Calculated properties

A (110)-oriented surface of tetragonal Al₂Ru (space group I4/mmm) (slab thickness = 4.5 Å) was studied in PBEsol, where its work function equals 4.6 eV.
Hᵢ (q = 0) in trigonal GaIn₂N₃ (space group P3m1) (36-atom supercell, elemental reference states) was studied in LDA (remark: doubtful: it includes the strain energy of another functional's geometry), where its defect formation energy equals 0.4 eV.